DFT results

| Crystal | Case | Theory | Remark | Energy relative to 3 perovskite CaSnO3 + 1 rock-salt CaO [meV per formula unit] |
|---|---|---|---|---|
| Ruddlesden-Popper form of Ca4Sn3O10 | no external stress | HSE06 on r2SCAN+rVV10 geometries | not checked against measurements; the Ruddlesden-Popper cell can't hold tilts that may lower it | 101.8 |